Simulation summary

| Crystal | Symmetry | Method | Result |
|---|---|---|---|
| tetragonal AgZn₂InTe₄ | I4̄2m, tetragonal | r2SCAN+rVV10 | elastic modulus c11 63.4 GPa; elastic modulus c12 40.2 GPa; elastic modulus c13 41.0 GPa; elastic modulus c33 64.6 GPa; elastic modulus c44 25.2 GPa; elastic modulus c66 25.3 GPa |
| orthorhombic Zr₅Ru₆Zn | Immm, orthorhombic | r2SCAN | elastic modulus c11 303 GPa; elastic modulus c12 121 GPa; elastic modulus c13 153 GPa; elastic modulus c22 336 GPa; elastic modulus c23 125 GPa; elastic modulus c33 301 GPa |
| triclinic Mn₂(PO₄)(P₂O₇) | P1̄, triclinic | r2SCAN+U | elastic modulus c24 18.5 GPa; elastic modulus c25 -3.6 GPa; elastic modulus c26 -18.0 GPa; elastic modulus c34 14.1 GPa; elastic modulus c35 3.4 GPa; elastic modulus c36 -23.0 GPa |
| triclinic Cr₄OF₁₁ | P1, triclinic | r2SCAN+U | elastic modulus c11 103 GPa; elastic modulus c12 17.3 GPa; elastic modulus c13 14.7 GPa; elastic modulus c22 153 GPa; elastic modulus c23 47.9 GPa; elastic modulus c33 82.9 GPa |
| orthorhombic Ag₈SiS₆ | Pna2₁, orthorhombic | r2SCAN | elastic modulus c11 73.7 GPa; elastic modulus c12 41.7 GPa; elastic modulus c13 43.7 GPa; elastic modulus c22 59.7 GPa; elastic modulus c23 43.3 GPa; elastic modulus c33 62.6 GPa |
| V3MoB4 | Pmm2 | r2SCAN | elastic modulus c11 638 GPa; elastic modulus c12 159 GPa; elastic modulus c13 114 GPa; elastic modulus c22 539 GPa; elastic modulus c23 159 GPa; elastic modulus c33 642 GPa |
| C11H12FIN4O3 | P1 | r2SCAN+rVV10 | elastic modulus c45 4.6 GPa; elastic modulus c46 0.2 GPa; elastic modulus c56 2.2 GPa |
| tetragonal Tl₂CdGeTe₄ | I4̄2m, tetragonal | r2SCAN+rVV10 | elastic modulus c11 38.7 GPa; elastic modulus c12 20.0 GPa; elastic modulus c13 17.6 GPa; elastic modulus c33 60.9 GPa; elastic modulus c44 14.0 GPa; elastic modulus c66 13.3 GPa |
| Mn2CuZn6 | P6/mmm | r2SCAN | elastic modulus c11 193 GPa; elastic modulus c12 89.0 GPa; elastic modulus c13 42.8 GPa; elastic modulus c33 181 GPa; elastic modulus c44 41.2 GPa |
| SrMg2In4 | I4/mmm | r2SCAN | elastic modulus c11 50.6 GPa; elastic modulus c12 44.8 GPa; elastic modulus c13 28.7 GPa; elastic modulus c33 68.2 GPa; elastic modulus c44 15.7 GPa; elastic modulus c66 15.5 GPa |
| orthorhombic Rb₂AuSbS₄ | Pbcm, orthorhombic | r2SCAN+rVV10 | elastic modulus c11 30.7 GPa; elastic modulus c12 9.2 GPa; elastic modulus c13 5.3 GPa; elastic modulus c22 50.1 GPa; elastic modulus c23 6.9 GPa; elastic modulus c33 42.3 GPa |
| monoclinic PtRuO₄ | P2₁/c, monoclinic | r2SCAN | elastic modulus c44 151 GPa; elastic modulus c55 124 GPa; elastic modulus c66 195 GPa; elastic modulus c15 63.4 GPa; elastic modulus c25 -22.0 GPa; elastic modulus c35 74.6 GPa |
| monoclinic AgPdF₄ | P2₁/c, monoclinic | r2SCAN | elastic modulus c44 24.1 GPa; elastic modulus c55 14.1 GPa; elastic modulus c66 33.3 GPa; elastic modulus c15 10.7 GPa; elastic modulus c25 6.3 GPa; elastic modulus c35 16.1 GPa |
| monoclinic Ta₂MoTe₆ | C2/m, monoclinic | r2SCAN+rVV10 | elastic modulus c46 11.5 GPa |
| triclinic Ag₄CoF₇ | P1̄, triclinic | r2SCAN+U | elastic modulus c44 6.4 GPa; elastic modulus c55 9.6 GPa; elastic modulus c66 11.5 GPa; elastic modulus c14 -1.2 GPa; elastic modulus c15 11.2 GPa; elastic modulus c16 -0.7 GPa |
| orthorhombic Ta₂CoIr₅ | Amm2, orthorhombic | r2SCAN | elastic modulus c11 621 GPa; elastic modulus c12 164 GPa; elastic modulus c13 192 GPa; elastic modulus c22 590 GPa; elastic modulus c23 193 GPa; elastic modulus c33 573 GPa |
| tetragonal Fe₅Al₄ | I4/mmm, tetragonal | r2SCAN | elastic modulus c11 196 GPa; elastic modulus c12 92.9 GPa; elastic modulus c13 128 GPa; elastic modulus c33 145 GPa; elastic modulus c44 133 GPa; elastic modulus c66 97.3 GPa |
| triclinic C₂₂H₁₆N₂O₁₄ | P1̄, triclinic | r2SCAN+rVV10 | elastic modulus c24 3.2 GPa; elastic modulus c25 0.6 GPa; elastic modulus c26 -7.5 GPa; elastic modulus c34 13.9 GPa; elastic modulus c35 4.8 GPa; elastic modulus c36 -4.3 GPa |
| tetragonal VNi₂Al₃ | P4/mmm, tetragonal | r2SCAN | elastic modulus c11 244 GPa; elastic modulus c12 79.2 GPa; elastic modulus c13 117 GPa; elastic modulus c33 188 GPa; elastic modulus c44 137 GPa; elastic modulus c66 84.3 GPa |
| triclinic ReTe₂Cl₁₂ | P1̄, triclinic | r2SCAN+rVV10 | elastic modulus c11 27.6 GPa; elastic modulus c12 8.1 GPa; elastic modulus c13 8.9 GPa; elastic modulus c22 25.4 GPa; elastic modulus c23 11.2 GPa; elastic modulus c33 25.0 GPa |
| monoclinic La₄AgAu₃ | Pm, monoclinic | r2SCAN | elastic modulus c11 89.2 GPa; elastic modulus c12 60.2 GPa; elastic modulus c13 59.3 GPa; elastic modulus c22 94.9 GPa; elastic modulus c23 49.8 GPa; elastic modulus c33 79.6 GPa |
| monoclinic CaSn(PO₄)₂ | C2/c, monoclinic | r2SCAN | elastic modulus c44 62.8 GPa; elastic modulus c55 41.3 GPa; elastic modulus c66 51.1 GPa; elastic modulus c15 11.9 GPa; elastic modulus c25 15.2 GPa; elastic modulus c35 3.5 GPa |
| monoclinic Li₂Ba₂CeO₅ | C2/m, monoclinic | r2SCAN | elastic modulus c44 50.7 GPa; elastic modulus c55 46.9 GPa; elastic modulus c66 36.1 GPa; elastic modulus c15 3.8 GPa; elastic modulus c25 7.6 GPa; elastic modulus c35 -5.7 GPa |
| triclinic C₂₈H₃₂Cl₂MnN₈O₂ | P1̄, triclinic | r2SCAN+rVV10 | elastic modulus c11 24.6 GPa; elastic modulus c12 9.9 GPa; elastic modulus c13 10.0 GPa; elastic modulus c22 22.5 GPa; elastic modulus c23 10.5 GPa; elastic modulus c33 26.1 GPa |